First-principles data

Formula, System, Functional, Remark, Reacting Mo-Br distance at the transition state [Å], Reacting Mo-W distance at the transition state [Å], Reacting Br-W distance at the transition state [Å]
clean W(110) surface, "reaction MoO2Br2 → MoO2Br* + Br* at a full inhibitor layer of butanethiol (bound by BuSH → C4H9S* + ½ H2; 6.1 per nm²), lateral cell area: 1.48 nm²", r²SCAN+rVV10, "the inhibitors move aside, over an unknown barrier", 3.43, 3.48, 3.62